First-principles data

## EuHBr (P4/nmm)
r²SCAN results
total magnetic moment per atom: 2.33 μ_B/atom

## MnS2 (R-3m, no. 166), atomically thin sheet, thickness of 4 layers
r2SCAN+rVV10 results
total magnetic moment per atom: 1.00 μ_B/atom